{"compound": "wurtzite-type GaN with beryllium substituted on 12.5% and silicon on 12.5% of the cation sites", "system": "stress-free, one quasi-random Ga36Be6Si6N48 cell", "method": "DFT (LDA)", "remark": "not checked against measurements", "electromechanical coupling kt² [%]": 1.1}
{"compound": "TiN", "space_group": "Fm-3m", "system": "O trapped at a vacancy of N, O next to 6 Ti, including the vacancy's formation, O taken from H2O with release of H2, removed N referred to the pure element", "method": "DFT (r2SCAN)", "remark": "not checked against measurements", "solution energy (without zero-point energy) [eV]": 0.87, "solution energy (with zero-point energy) [eV]": 0.64}
{"compound": "AlN(10-10), with one NH2 on each top Al and one H on each top N, after adsorbing 1.1 HCl per nm²", "system": "0.93 nm² cell", "method": "rev-vdW-DF2//r2SCAN+rVV10", "shift of the vacuum level from the unmodified surface (against the potential deep in the slab) [eV]": 0.44}
{"compound": "bare Mo(110)", "system": "MoOF4 adsorbed on a full inhibitor layer of aniline (bound by aniline → C6H6N* + ½ H2; 2.6 per nm²), less one molecule per cell,, 1.54 nm² cell", "method": "optB88-vdW//r2SCAN+rVV10", "remark": "not checked against measurements", "molecular adsorption energy (negative if bound) [eV]": -4.36}
{"compound": "Hf0.5Zr0.5O2 (Pbcn, SG 60) with titanium at 3.12% of cation sites", "system": "stress-free, one quasi-random Zr16Hf15TiO64 cell", "method": "r2SCAN+rVV10", "remark": "not checked against measurements", "shortest edge of the pseudocubic cell [Å]": 4.942, "middle edge of the pseudocubic cell [Å]": 5.194, "longest edge of the pseudocubic cell [Å]": 5.683}
{"compound": "interstitial H in amorphous InGaZnO4 (cooled at 3 K/ps)", "system": "charge +1, as a hydroxyl whose O is bonded to In at 2.19 Å, In at 2.21 Å, In at 2.26 Å, with the next O 1.49 Å from H", "method": "DFT (r2SCAN)", "remark": "a learned potential made the glass; this method's wavenumbers just missed their lab check", "harmonic O-H stretch wavenumber [cm-1]": 2609, "O-H bond length [Å]": 1.021, "Bader charge of H [e]": 0.63}
{"compound": "amorphous SiO2 film surface with an areal OH density of 4.1/nm²", "system": "reaction O-H* + Mo(cht)(CO)3 → O-Mo(CO)3(cht·H)* (Mo(cht)(CO)3 = tricarbonyl(cycloheptatriene)molybdenum) at a full inhibitor layer of bis(dimethylamino)dimethylsilane (bound by SiMe2(NMe2)2 + H* → SiC4H12N* + C2H7N; 2.1 per nm²), 1.45 nm² cell, gas at 10 Pa", "method": "transition-state theory on optB88-vdW//r2SCAN+rVV10", "remark": "not checked against measurements; one patch of a glass that a learned potential made; the product can fall back, so it assumes a further step that takes 1 s; the slab has a lower form; with estimated vibrations", "log10 of the net rate per site in s⁻¹, ignoring competing reactions (150 °C)": -15.6, "log10 of the net rate per site in s⁻¹, ignoring competing reactions (250 °C)": -15.4, "log10 of the net rate per site in s⁻¹, ignoring competing reactions (350 °C)": -15.2}
{"compound": "electron-induced loss of a singly charged chlorine cation from gas-phase ZrClI leaving neutral ZrI and 2 free electrons", "method": "B2GP-PLYP-D3(BJ)//ωB97X-D3(BJ)", "remark": "not checked against measurements; a ground state's spin is unsure", "thermochemical threshold energy at 0 K [eV]": 18.27}
{"compound": "monoclinic zirconia", "space_group": "P21/c, No. 14", "system": "point defect H_i, net spin 1 μB at charge 0 and 0 μB at charge -1, in a metastable form at charge 0", "method": "r2SCAN + one-dimensional multiphonon theory with HSE06 coupling", "remark": "one charge is never the lowest (negative U); such values missed their lab check badly, and real capture can be far faster", "direct multiphonon capture cross-section at 300 K (electron capture at charge 0) [cm²]": 2.2e-15}
{"compound": "clean Ru(0001) surface", "system": "reaction Ti(NMe2)4 → C8H23N4Ti* + H* (by C-H scission; Ti(NMe2)4 = tetrakis(dimethylamido)titanium) at a full inhibitor layer of butanethiol (bound by BuSH → C4H9S* + ½ H2; 5.7 per nm²), less one molecule per cell,, 1.57 nm² cell, gas at 10 Pa", "method": "transition-state theory on rev-vdW-DF2//r2SCAN+rVV10", "remark": "not checked against measurements; a product has no bond to the surface, and might desorb; an unconfirmed saddle; assumes that the H is carried off; with estimated vibrations", "log10 of the net rate per site in s⁻¹, ignoring competing reactions (150 °C)": -27.8, "log10 of the net rate per site in s⁻¹, ignoring competing reactions (250 °C)": -23.8, "log10 of the net rate per site in s⁻¹, ignoring competing reactions (350 °C)": -21.1}
{"compound": "gas-phase dissociative ionization e⁻ + CH2NMe2 → MeN=CH2⁺ + CH3 + 2 e⁻", "system": "parent molecule: dimethylaminomethyl radical", "method": "PBE0-D3(BJ)//ωB97X-D3(BJ)", "remark": "not checked against measurements", "thermochemical threshold energy at 0 K [eV]": 9.83}
{"compound": "Si", "space_group": "Fd-3m", "system": "interstitial Fe at the 90° Shockley partial, Burgers vector 1/6⟨112⟩, line along ⟨110⟩, glide plane (111), core structure: glide set, with the single-period reconstruction, one defect per 15.4 Å of line", "method": "HSE06 on r2SCAN geometries", "remark": "not checked against measurements", "most stable charge state (at the core, Fermi level at mid-gap) [e]": 1, "most stable charge state (in the bulk, Fermi level at mid-gap) [e]": 1, "transition level above the bulk valence band (+1/0, at the core) [eV]": 0.79, "transition level above the bulk valence band (+1/0, in the bulk) [eV]": 0.75}
{"compound": "Ga_In defect in a free-standing InSe monolayer", "method": "hybrid DFT (HSE06)", "remark": "the defect holds the carrier little better than the perfect sheet does; such values missed their lab check", "transition level above valence band (+2/+1) [eV]": -0.47, "transition level below conduction band (+2/+1) [eV]": 2.74, "transition level relative to the vacuum level (+2/+1) [eV]": -6.90, "transition level above valence band (+1/0) [eV]": -0.20, "transition level below conduction band (+1/0) [eV]": 2.47, "transition level relative to the vacuum level (+1/0) [eV]": -6.64}
{"compound": "one Na atom on free-standing monolayer 1H-TaS2 with two S vacancies, one in each face and as close as they can be", "system": "where it lands, in a periodic sheet of 46 atoms", "method": "rev-vdW-DF2", "work function (on the atom's side) [eV]": 5.12}
{"compound": "the product complex of the gas-phase reaction Zr(N(CH3)2)4 + SiH(NH2)3 → ZrH(N(CH3)2)3 + Si(NH2)3(N(CH3)2)", "system": "singlet; second reactant: a molecular model of a hydride on nitride; surface modeled: silicon nitride", "method": "ωB97X-D3(BJ)", "Zr-N distance (bond that the reaction breaks) [Å]": 2.37, "Zr-N Mayer bond order (bond that the reaction breaks)": 0.35, "Si-H distance (bond that the reaction breaks) [Å]": 1.72, "Si-H Mayer bond order (bond that the reaction breaks)": 0.49, "Zr-H distance (bond that the reaction forms) [Å]": 2.03, "Zr-H Mayer bond order (bond that the reaction forms)": 0.38}
{"compound": "gaseous W(O)H⁺", "system": "cation of: hydridooxotungsten", "method": "ωB97M-V//ωB97X-D3(BJ)", "ground-state spin multiplicity": 3}
{"compound": "bixbyite indium oxide", "system": "point defect O_i, charge 0", "method": "DFT (r2SCAN)", "remark": "such values missed their lab check, which had only other elements", "initial-state In 3d binding-energy shift from the perfect crystal (one atom 2.1 Å from the defect's centre) [eV]": -0.15, "initial-state In 3d binding-energy shift from the perfect crystal (one atom 2.2 Å from the defect's centre) [eV]": -0.08, "initial-state In 3d binding-energy shift from the perfect crystal (one atom 2.8 Å from the defect's centre) [eV]": 0.10, "initial-state In 3d binding-energy shift from the perfect crystal (mean over 2 atoms 3.2 Å from the defect's centre) [eV]": 0.07, "initial-state In 3d binding-energy shift from the perfect crystal (one atom 3.3 Å from the defect's centre) [eV]": 0.04}
{"compound": "NH2/NH-terminated β-Si3N4(0001) (6.0 NH2 nm⁻², 6.0 NH nm⁻²)", "system": "band of the antisymmetric deformation of CH3 bonded to O (6 modes per cell) at the reacting site after the step N-H* + Hf(OMe)4 → N-Hf(OMe)3* + MeOH, 1.5 nm² cell", "method": "r2SCAN+rVV10", "remark": "not checked against measurements; the product may have lower forms", "infrared intensity (per cell, field normal to the surface) [km/mol]": 4.2}
{"compound": "Ge-site-doped SiGe (F-43m) with 2.2×10²⁰ Bi atoms per cm³ (0.926% of that sublattice)", "system": "ordered alloy, periodic array of neutral dopants, at the undoped r2SCAN lattice, no spin-orbit coupling", "method": "DFT (r2SCAN)", "remark": "not checked against measurements", "shift of the valence band edge on doping (aligned at the host's cores) [eV]": -0.010, "spectral weight kept by the valence band edge [%]": 100, "share of the valence band edge on Bi [%]": 0.6, "shift of the conduction band edge on doping (aligned at the host's cores) [eV]": -0.030, "spectral weight kept by the conduction band edge [%]": 97, "share of the conduction band edge on Bi [%]": 2.1}
{"compound": "isolated slab with 6 metal-atom layers built from bulk P21/c HfO2 in the (010) orientation", "system": "with 2 HF taken up on each face per 26 Å² cell", "method": "r2SCAN+rVV10", "remark": "not checked against measurements", "change from the bulk in the spacing between cation layers 1 and 2 (counted from the surface, mean of both faces) [%]": 0.0, "change from the bulk in the spacing between cation layers 2 and 3 (counted from the surface, mean of both faces) [%]": 0.1, "change from the bulk in the spacing between cation layers 3 and 4 (counted from the surface, mean of both faces) [%]": -0.1}
{"compound": "the gas-phase dissociative ionization e⁻ + Ni(vtms)(CO)2 → Ni(vtms)(CO)⁺ (rearranged) + CO + 2 e⁻", "system": "vtms: vinyltrimethylsilane", "method": "ωB97M-V//ωB97X-D3(BJ)", "remark": "not checked against measurements; far from the other functionals; the double hybrid and the other functionals disagree", "thermochemical threshold energy at 0 K [eV]": 7.83}
{"compound": "adsorbed C2H6 on clean GaN(10-10)", "system": "coverage 1.01 per nm², intact", "method": "ωB97M-V//r2SCAN+rVV10", "remark": "not checked against measurements", "adsorption energy (negative if bound) [eV]": -0.44}
{"compound": "IrAl", "space_group": "Pm-3m, No. 221", "system": "unsupported nanowire of diameter 0.83 nm with its axis along [100], made, 12 atoms per repeat, as Al6Ir6", "method": "PBEsol on rescaled r2SCAN geometries", "remark": "not checked against measurements", "excess energy over the bulk crystal (0 K) [eV/atom]": 1.074, "excess energy per nominal surface area (0 K) [J/m²]": 2.66}
{"compound": "alpha-alumina", "system": "point defect As_Al, neutral", "method": "DFT (r2SCAN)", "on-site force constant of As (softest direction) [eV/Å²]": 16.4, "on-site force constant of As (intermediate direction) [eV/Å²]": 18.7, "on-site force constant of As (stiffest direction) [eV/Å²]": 18.7}
{"compound": "polar orthorhombic HfO2 (space group Pca2_1) with 12.5% of the cations replaced by Nb and 6.25% of the anions replaced by N", "system": "stress-free, one quasi-random Hf28Nb4O60N4 cell", "method": "r2SCAN+rVV10", "mean static permittivity (at fixed strain)": 23.4, "static permittivity along the long axis a (at fixed strain)": 20.8, "static permittivity along b (at fixed strain)": 25.2, "static permittivity along the polar axis c (at fixed strain)": 24.2}
{"compound": "the (22-41)[1-100] symmetric tilt grain boundary in hcp Hf", "method": "DFT (r2SCAN)", "remark": "may depend on the cell's size", "shortest Hf-Hf distance [Å]": 2.91}
{"compound": "Si40O40N18C10H14 model of amorphous SiOCN with 11 at.% hydrogen", "system": "reaction Si-C + H2 → Si-H + H-C of one molecule with one Si-C bond, at one 1.83 Å bond picked as typical, with the attacked Si bonded to 1 O, 1 N and 2 C, and the leaving C to 4 Si at angles of 105°, 107° and 117° to the bond", "method": "r2SCAN+rVV10", "remark": "this method missed its lab check on reaction energies; the glass is a bond-switching model", "reaction energy (from the free gas and the empty glass, negative if favourable) [eV]": 0.69}
{"compound": "dissociation of adsorbed AlClI3 into adsorbed AlClI2 and I on the Al/Ni-terminated NiAl(110) surface", "method": "harmonic transition-state theory on optB88-vdW//rev-vdW-DF2", "remark": "the same calculation in rev-vdW-DF2 missed its lab check on barriers; an adsorbate has partly split; the saddle has no imaginary mode on a rigid slab", "log10 of the forward rate constant in s⁻¹ (200 °C)": 12.4, "log10 of the forward rate constant in s⁻¹ (300 °C)": 12.4, "log10 of the forward rate constant in s⁻¹ (400 °C)": 12.3}
{"compound": "the gas-phase reaction Al(EtCp)(CH3)2 → AlH(CH3)2 + cyclo[C(CHCH3)CHCHCHCH]", "method": "rev-vdW-DF2//PBE0-D3(BJ)", "remark": "the same calculation in ωB97M-V missed its lab check on main-group barriers; the saddle lies below the separated products; a bond opens before this saddle, over an unknown barrier", "activation enthalpy at 298 K (one step) [kJ/mol]": 134.6}
{"compound": "RbAu3Ga2", "space_group": "Pnma, No. 62", "system": "r2SCAN structure, axes b < c < a", "method": "r2SCAN with spin–orbit coupling", "ballistic conductance per area (across the (001) plane) [×10¹⁵ S/m²]": 0.148, "ballistic conductance per area (across the (100) plane) [×10¹⁵ S/m²]": 0.198, "ballistic conductance per area (across the (010) plane) [×10¹⁵ S/m²]": 0.304, "ballistic conductance per area (across the (110) plane) [×10¹⁵ S/m²]": 0.300, "ballistic conductance per area (across the (101) plane) [×10¹⁵ S/m²]": 0.164, "ballistic conductance per area (across the (011) plane) [×10¹⁵ S/m²]": 0.258}
{"compound": "an extra Rh atom in amorphous HfSiO4", "system": "charge +2, Fermi level at mid-gap, mean over cells' lowest sites", "method": "PBEsol on r2SCAN geometries", "remark": "not checked against measurements; a learned potential made the glass", "solution energy (against bulk Rh) [eV]": 3.44, "solution energy (against a free Rh atom) [eV]": -3.24}
{"compound": "gas-phase reaction Ru(C2H5)Cp(CO)2 + cyclo[OSiH2OSiH2OSiH2] → Ru(OSiH2OSiH2OSiH2CH2CH3)Cp(CO)2", "system": "second reactant: a molecular model of a siloxane ring of three Si; surface modeled: silica", "method": "ωB97M-V//ωB97X-D3(BJ)", "Eckart tunneling factor at the highest transition state (100 °C)": 1, "Eckart tunneling factor at the highest transition state (200 °C)": 1, "Eckart tunneling factor at the highest transition state (300 °C)": 1, "Eckart tunneling factor at the highest transition state (400 °C)": 1}